With HISS+SOC, we obtain for the (11-20) surface of Ga3AlPSb3 (P3m1) (4.2 Å film) (remark: doubtful: this k-mesh is coarse for a metal) an electron affinity of 3.59 eV.
Calculations on TaSi₂ (P3₁12) with r²SCAN+D3(BJ) yield a D(E) averaged from about 0.4 eV below to about 0.4 eV above EF of 0.282 states/eV per atom.
With r²SCAN+D3(BJ), we obtain for a sheet of Sb2SeTe2 (C2/m) (1 layer) a conduction-band effective mass of 0.12 mₑ.
Calculations on the (10-10) surface of GaAl5 (P-3m1) (4.9 Å film) with HLE17 yield an electron work function of 4.87 eV.
Calculations on ordered Zr₀.₅Ti₀.₅Ag₄ (C2/m) with LDA yield an atomic volume of 16.4 Å^3/atom.
With HSE06, we obtain for substitutional Ru on the Mo site in scheelite-type CaMoO₄ (1/4 substitution) (remark: doubtful: it includes the strain energy of another functional's geometry) a substitutional energy of 5.81 eV.
With HSE06, we obtain for substitutional vanadium on the Nb site in LaNb₂Al₄ (I4/mmm) (1/8 substitution) a substitutional energy of 0.51 eV.
With HSE06, we obtain for Ni5Ga4Al (P4/mmm) (remark: doubtful: it includes the strain energy of another functional's geometry) an E_f of -0.50 eV/atom.
Calculations on a neutral vacant Cu site (11-fold site) in Cu₇Zn₂ (P6̄2m) (Zn-rich limit, 27-atom supercell) with PBEsol yield a formation energy E_f of 1.03 eV.
Calculations on LaY₃O₆ (Cm) with PBEsol yield a vt (polycrystal) of 2.718 km s⁻¹ and a Debye temperature ΘD from the average sound velocity of 378.3 K.
With HSE06, we obtain for Bi₄SnSiO₁₀ (Cm) an E_f of -1.58 eV/atom.
With PET-OMat-S (machine-learned potential), we obtain for substitutional In on the Tl site in Tl₂PdHgCl₆ (C2/m) (1/6 substitution) a substitutional energy of 0.45 eV.
Calculations on Co₅Si(1 1 0) surface (P4/mmm) (t_film = 3.6 Å) with HISS (remark: doubtful: it includes the strain energy of another functional's geometry) yield a γ_surf of 1.36 J/m².
With HSE06, we obtain for a neutral vacant Cd site (next to 1 S and 3 Te) in CdZn₃STe₃ (Pm) (relative to the pure elements, supercell of 32 atoms) (remark: doubtful: it includes the strain energy of another functional's geometry) a formation energy E_f of 3.11 eV.
Calculations on the (100) surface of LiAg3Cl4 (I-42m) (5.8 Å film) with r²SCAN yield a valence band maximum below the vacuum level of 7.23 eV.
With HISS, we obtain for substitutional P on the S site (8-fold site) in NpS₂ (P4/nmm) (1/16 substitution) a cell spin magnetic moment of 31 Bohr magnetons and a largest on-site spin moment of 3.583 Bohr magnetons.
With BLYP, we obtain for Rb₂NaP(101̄0) surface (P6₃/mmc) (t_film = 18.2 Å) a calculated Eg of 0.00 eV.
Calculations on a neutral As interstitial in In₂GaAl₃As₆ (P3m1) (calculated in a cell of 36 atoms) with r²SCAN yield a maximum atomic displacement in the host lattice of 1.168 Å.
With PBEsol, we obtain for a (100) slab of Ta₆Ru₅Rh (~12 Å slab cut parallel to {110} of the tetragonal parent structure, with Fe occupying the outermost Ru sites) a mean nearest-neighbor separation of 2.557 Å, a thickness t measured between outermost atomic centres of 10.36 Å and a nearest-neighbor distance between a substituted site and the rest of the film of 2.407 Å.
With r²SCAN+rVV10, we obtain for CoNi₃Pt₄Se₁₆ (P1) an E_f of -0.39 eV/atom.
With PBEsol, we obtain for Pb₂CGe(112̄0) surface (R3m) (t_film = 6.1 Å) a D(E) averaged from about 0.2 eV below to about 0.2 eV above EF of 0.323 states/eV per atom.
With r²SCAN, we obtain for Cs₂Sb(1 0 0) surface (Pnma) (t_film = 16.0 Å) a valence band maximum below the vacuum level of 1.29 eV.
With HSE06, we obtain for La substituting for Ba in BaCoSO (P21/m) (1 in 8) a lattice parameter a of 3.985 Å, a cell length b of 6.053 Å, a c lattice constant of 6.659 Å, a mean distance between the dopant and its 4 nearest neighbours of 2.480 Å and a ΔV_atom/V_atom of -1.725 %.
Calculations on SnGe₂Si₂C (Cm) with PBEsol yield an E_f of 0.34 eV/atom.